Simulation summary

Crystal  Space group  Case  Functional  Remark  Energy separation of unfilled surface states below the conduction-band bottom [eV]  Mean of the two principal surface stresses (tension positive) [N/m]
SnBeAsP  I212121, no. 24  (001) surface plane, top layer a half layer of As, then BeSn  r2SCAN  -  0.55  1.1
ordered Zr0.5Ti0.5F3  R-3m, no. 166  (01-12) surface plane, top layer F, then ZrTiF4  r2SCAN+U  -  0.30  0.4
ordered Ba3As1.5P0.5  P21/c, no. 14  (001) surface plane, top layer a half layer of Ba2As2, then 2 Ba  r2SCAN+rVV10  -  0.22  -0.2
NiPr2BaO5  Immm, no. 71  (011) surface plane, top layer a half layer of Ba, then O  r2SCAN+U  4f levels left out  0.25  0.6
ZnGeAsP  I212121, no. 24  (011) surface plane, top layer a half layer of As, then Zn  r2SCAN  -  0.41  2.5
Bi3ScSe6  P21/m  (100) surface, ending in BiSe over Se  r2SCAN+rVV10  -  0.16  0.7
W2CuBiO8  P-1, no. 2  (001) surface plane, top layer a half layer of Bi, then O  r2SCAN  -  0.21  0.3
chalcopyrite ZnSiAs2  -  (001) surface plane, top layer a half layer of As, then ZnSi  r2SCAN  -  0.63  1.0
pyrochlore Ti2Lu2O7  Fd-3m, no. 227  (100) surface plane, top layer a half layer of Lu2Ti2, then O  r2SCAN  -  1.05  -3.6
Bi3O2Se3  I4/mmm, no. 139  (101) surface plane, top layer Bi, then O, Se and Bi  r2SCAN+rVV10  -  0.41  0.5
Ca2Ba3Si2N6  C2/c, no. 15  (110) surface plane, top layer N, then Ba  r2SCAN  -  0.87  0.7
Cr4GaNiS8  F-43m, no. 216  (110) surface plane, top layer S (out of CrS2), then CrS (out of CrS2), NiGaCr2S4 and CrS2  r2SCAN  -  0.16  -0.1